Task: estimate the rev-vdW-DF2 result for cyclododecasulfur (S) (-3% (001) biaxial strain).
Answer: calculated minimum direct band gap 1.924 eV

Q: What does HSE06+D3(BJ) give for C4H10Se [P1]?
A: The calculated E_gap is 4.7 eV.

Task: estimate the PBEsol result for Mg5TeSe4 [Immm].
Answer: directional harmonic mean hole mass ⟨1/mh*⟩⁻¹ 0.420 m₀, Voigt–Reuss–Hill shear modulus 41.09 GPa, polycrystalline Young's modulus (Hill) 100.8 GPa, Poisson's ratio νH in the Hill approximation 0.226 and polycrystalline longitudinal sound velocity 5.139 km/s

Task: estimate the r2SCAN+rVV10 result for CuAgSi4N6 [P-6m2].
Answer: average volume per atom 11 A^3/atom

Q: What does rSCAN give for Ca2ZnWO6 [I4/m] (remark: doubtful: it includes the strain energy of another functional's geometry)?
A: The formation energy is -2.7 eV per atom.

Q: What does r2SCAN give for MgSnBr6 [P312]?
A: The formation energy is -1.1 eV per atom.

Task: estimate the HSEsol result for Y6Ir4AgAu [I4/mmm].
Answer: density of states N(E) averaged over approximately EF ± 0.4 eV 0.445 states/eV per atom

Q: What does rSCAN give for CoAuSn2 [P-3m1]?
A: The density of states N(E) averaged over approximately EF ± 0.2 eV is 0.522 states/eV per atom and the average vF is 6.723 10⁵ m/s.

Q: What does r2SCAN give for Sc7V2Te2 [Imm2]?
A: The density of states N(E) averaged over approximately EF ± 0.4 eV is 0.756 states/eV per atom, the spin polarization near EF is -25.05 % and the largest local spin magnetic moment μ_spin is 2.404 Bohr magnetons.

Q: What does HSE06 give for In2Al5P7 [R3m] (with the lattice vectors of Ga2Al5P7)?
A: The calculated minimum direct band gap is 2.890 eV.

Task: estimate the SevenNet-l3i5 (machine-learned potential) result for TiFe2AlO6 [P4/mmm].
Answer: lowest zone-center optical phonon frequency (negative if imaginary) -338.4 cm-1

Task: estimate the PBEsol result for NiVO4 [P2/c] (-1.5% [010] uniaxial strain).
Answer: calculated E_gap 0.0 eV